We ran PBEsol+D3(BJ) on NaGaGeO4 in I-4 (remark: doubtful: it relaxed to a cell whose proportions differ from the given one's by over 8%) and found that its m_e* is 0.39 m_e.
We ran LAK on YSc2Ga2N5 in R3m and found that its m_e* is 0.48 m_e.
When Na3Cu3P2Se2S6 in P1, No. 1 is calculated with GGA-PBEsol, the m_e* is 0.27 m_e.
When In3AlP3As in P3m1 (-2.25% biaxial strain in the (0001) plane, other dimensions held) is calculated with TASK, the m_e* is 0.35 m_e.
We ran r²SCAN on BaGa2Se4 in Cccm, No. 66 (under biaxial strain of +2.25% in the (010) plane, other dimensions fixed) and found that its m_e* is 0.42 m_e.
When Ag3AsSe3 in R3c, No. 161 is calculated with GGA-PBEsol, the m_e* is 0.38 m_e.
When disodium selenide (Na2Se) in Pn-3m, No. 224 is calculated with LDA+SOC, the m_e* is 0.28 m_e.
We ran HSE on ZnN6 in C2, No. 5 (under biaxial strain of -3% in the (001) plane, other dimensions fixed) (remark: doubtful) and found that its m_e* is 1.29 m_e.